First-principles data

| Crystal | Space group | System | Method | Remark | Surface energy σ [J m⁻²] |
|---|---|---|---|---|---|
| Ni2IrPt | No. 123 | (103) facet | r2SCAN | - | 2.25 |
| CsRbC2O4 | P21/c | (130) surface | r²SCAN+rVV10 | - | 0.33 |
| W2C | No. 162 | (21-31) facet | r2SCAN | - | 2.97 |
| Y2Bi2O | No. 12 | (201) facet | r²SCAN+rVV10 | - | 0.75 |
| MgZn2O3 | No. 14 | (100) facet | r2SCAN | - | 0.88 |
| Zn3BeTe4 | No. 186 | (10-10) facet | r²SCAN+rVV10 | - | 0.42 |
| ZnBe4Se5 | No. 4 | (30-4) facet | r²SCAN+rVV10 | - | 0.61 |
| Mg3MoO6 | No. 146 | (0001) facet | r2SCAN | - | 0.97 |
| Li6CuAl2 | No. 166 | (21-31) facet | r2SCAN | - | 0.77 |
| MnFe6Co | No. 123 | (101) facet | r2SCAN | - | 2.56 |
| BaTcO3 | No. 221 | (211) facet | r2SCAN | - | 1.49 |
| Zr3N4 | No. 63 | (001) facet | r2SCAN | - | 1.36 |
| tetragonal LaOF | - | (001) facet | r2SCAN | - | 0.87 |
| BaYHO2 | No. 123 | (001) facet | r2SCAN | may be polar | 1.10 |
| CuNiO2 | No. 141 | (001) facet | r2SCAN | - | 0.62 |
| Pd2CuHg2 | No. 139 | (001) facet | r2SCAN | - | 0.37 |
| Cu2IBr3 | Imm2 | (015) surface | r2SCAN | - | 0.06 |
| Sr2ScInO4F2 | P21/c | (11-2) surface | r2SCAN | - | 1.03 |
| Li4CuGa2AsS8 | No. 111 | (110) facet | r²SCAN+rVV10 | may be polar | 0.68 |
| FeNi24Ga4Si3 | Pm-3m | (111) surface | r2SCAN | - | 1.96 |
| ordered In0.25Al0.75Sb | No. 121 | (103) facet | r²SCAN+rVV10 | - | 0.85 |
| Cu3Mg5CoO9 | No. 2 | (010) facet | r2SCAN | may be polar | 1.12 |
| AcTaO4 | Cmc21 | (010) surface | r2SCAN | - | 0.72 |
| Ti2VN3 | No. 12 | (10-1) facet | r2SCAN | - | 1.49 |
| Li7AgGa8Te16 | No. 81 | (101) facet | r2SCAN | - | 0.47 |
| CsLi2Sb | No. 164 | (0001) facet | r²SCAN+rVV10 | - | 0.07 |
| MnCo5Pt4 | No. 5 | (20-1) facet | r2SCAN | - | 1.96 |
| MgGeSb2 | I-42d | (101) surface | r²SCAN+rVV10 | - | 0.65 |
| SrSi4O9 | P321 | (01-11) surface | r2SCAN | may be polar | 1.40 |
| NiIrGe2 | No. 14 | (10-1) facet, spin-restricted | r²SCAN+rVV10 | - | 1.84 |
| NiRh3Pt2 | No. 123 | (102) facet | r2SCAN | - | 2.17 |
| MgNi3B2 | No. 180 | (20-21) facet, spin-restricted | r2SCAN | - | 2.24 |